DFT results

In₂Ga₅P₄As₃ in Cm was studied in vdW-DF3-opt1, where its calculated widest gap near the Fermi level equals 0.443 eV and its calculated gap between filled and empty levels equals 0.443 eV.
A neutral N interstitial in Mg2Au4AgZn in P4/mmm (32-atom cell) was studied in GGA-PBEsol, where its density of states within about 0.4 eV of the Fermi level equals 0.259 states/eV per atom.
La₂ScTe₂S₂ in I4/mmm was studied in DFT-LDA, where its density of states within about 0.4 eV of the Fermi level equals 0.495 states/eV per atom.
Within GGA-PBEsol, the (010) Al₅P₄As surface in Cm (3.9 Å thick film) is found to have a calculated band gap of 2.12 eV.